Calculated properties

With r2SCAN, we obtain for the C_N defect (next to 3 Ta and 3 V) in Ta2NbVN4 (P-6m2) (1 in 16) a substitution energy of 1.81 eV.
With r2SCAN, we obtain for the O_H defect in perovskite LiNiH3 (1 in 24) a substitution energy of -1.70 eV.
Calculations on the Cd_In defect (site 1 of 2) in ordered In0.5Al0.5P (Aem2) (1 in 8) with r2SCAN+rVV10+SOC (remark: doubtful) yield a substitution energy of 1.27 eV.
Calculations on Co substituting for Ni (site 4 of 4) in TiMoNi4Si9 (Cm) (1 in 12) with LDA (remark: doubtful: it includes the strain energy of another functional's geometry) yield a substitution energy of -0.62 eV.
With BEEF-vdW, we obtain for Ir substituting for Au (next to 10 Au and 2 Sn) in Au5Sn (R32) (1 in 20) (remark: doubtful: it includes the strain energy of another functional's geometry) a substitution energy of 1.01 eV.
With PBEsol, we obtain for Bi substituting for As in Pa3As4 (I-43d) (1 in 16) a substitution energy of 1.97 eV.
Calculations on the Li_Au defect (site 1 of 2) in Au4Ag3Bi (Pmma) (1 in 16) with r2SCAN yield a substitution energy of -0.78 eV.
Calculations on the Pt_Au defect in Au3Cu (Pm-3m) (1 in 24) with AM05 (remark: doubtful: it includes the strain energy of another functional's geometry) yield a substitution energy of -0.21 eV.
With PBEsol, we obtain for Ra substituting for Cs in Cs2NaFeBr6 (I4/mmm) (1 in 6) (remark: not the ground state) a substitution energy of -2.27 eV.
Calculations on the F_O defect (site 1 of 3) in RbScCr2O8 (C2/m) (1 in 24) with PBEsol yield a substitution energy of -0.35 eV.
With HSE06, we obtain for Cd substituting for In in Au4Zn3In (Pmma) (1 in 4) a substitution energy of -0.21 eV.
With AM05, we obtain for the Pb_In defect in Mg2AgInTe4 (I-42m) (1 in 5) (remark: doubtful: it includes the strain energy of another functional's geometry) a substitution energy of 0.96 eV.
Calculations on Zn substituting for Ga (site 1 of 5) in Ga5AlN5As (P3m1) (1 in 20) with r2SCAN+D3(BJ)-ATM (remark: doubtful) yield a substitution energy of 0.14 eV.
Calculations on the Fe_Cu defect in CuBS2 (I-42d) (1 in 8) with PET-OMat-S (machine-learned potential) yield a substitution energy of 1.11 eV.
Calculations on the Ag_Ga defect in zinc gallate (I41/amd) (1 in 8) with r2SCAN yield a substitution energy of 5.98 eV.
Calculations on the Ge_N defect in Ag3NO3Se (R3c) (1 in 4) with PET-OMat-S (machine-learned potential) yield a substitution energy of -0.85 eV.